crystal & system & method & result \\
\hline
AlHMe2 adsorbed on α-cristobalite SiO2(101) with 4.9 single silanols per nm² & non-dissociative adsorption, θ = 0.61 nm⁻² & r2SCAN+rVV10 & shortest bond from adsorbate Al to surface O 1.97 Å; largest change in Al-H bond length on adsorption 0.060 Å \\
AlH3(NMe3) adsorbed on hydroxylated α-Al2O3(0001), with 15.3 bridging OH per nm² & non-dissociative adsorption, θ = 0.73 nm⁻² & r2SCAN+rVV10 & shortest bond from adsorbate Al to surface O 1.99 Å; largest change in Al-N bond length on adsorption 0.175 Å; largest change in Al-H bond length on adsorption 0.034 Å; largest change in C-N bond length on adsorption -0.011 Å \\